Computed values

Q: What does DFT-PBEsol give for a Si substitutional adjacent to a Si substitutional in alpha-Ge (at the measured lattice, charge 0, D3d symmetry, local vibrational mode: the 2nd highest of 3, shared by the defect's Si and Si, 2-fold degenerate)?
A: The harmonic wavenumber for a supercell of 64 lattice sites with single-k-point sampling is 369 cm⁻¹.